{"compound": "Al3As2Sb", "space_group": "Imm2", "system": "(100)-oriented surface, 8.3 Å thick film", "method": "rSCAN", "E_vac − E_CBM [eV]": 4.23}
{"compound": "BaAgO2", "system": "(001) slab, roughly 9 angstroms thick, using the ordered phase's crystallographic axes, outermost barium atoms replaced by magnesium", "method": "DFT-PBE", "E_vac − E_CBM [eV]": 4.52}
{"compound": "β-Si3N4", "space_group": "P63/m", "system": "(0001) surface, 4.4 Å film", "method": "HSE06@PBE", "E_vac − E_CBM [eV]": 4.15, "experimental value": "Si3N4 (amorphous): electron affinity 2.1 eV"}
{"compound": "BiSbSe2Te", "space_group": "R3m", "system": "nanosheet, 2 monolayers", "method": "PBE+D3(BJ)", "E_vac − E_CBM [eV]": 4.74}
{"compound": "PbSiN2", "space_group": "P3m1", "system": "sheet, 1 layer", "method": "SCAN", "remark": "doubtful", "E_vac − E_CBM [eV]": 4.74}
{"compound": "In2SeS", "space_group": "R3m", "system": "sheet, 2 layers", "method": "HSE06@PBE", "remark": "doubtful", "E_vac − E_CBM [eV]": 4.65}
{"compound": "GaSb", "system": "(11-20) slab, t ≈ 8 Å, outermost Sb atoms replaced with P", "method": "PBE+D4", "E_vac − E_CBM [eV]": 3.87}
{"compound": "Ga4AlN5", "space_group": "I-4", "system": "(100)-oriented surface, 10.6 Å thick film", "method": "DFT-PBEsol", "E_vac − E_CBM [eV]": 5.70}
{"compound": "CdSbSe3", "space_group": "C2/m", "system": "nanosheet, 2 monolayers", "method": "PBE0@PBE", "remark": "doubtful: the cells may differ in a second way, such as a distortion that only some of them made, so their differences needn't come from the stated change", "E_vac − E_CBM [eV]": 5.15}
{"compound": "ScFeCl6", "system": "nanosheet", "method": "DFT-PBE", "E_vac − E_CBM [eV]": 6.67}
{"compound": "K2PtF6", "space_group": "P-3m1", "system": "(10-10)-oriented surface, 10.2 Å thick film", "method": "HSE06@PBE", "E_vac − E_CBM [eV]": 2.75}
{"compound": "KYS2", "space_group": "R-3m", "system": "(11-20)-oriented surface, 4.1 Å thick film", "method": "DFT-HSE06", "E_vac − E_CBM [eV]": 1.99}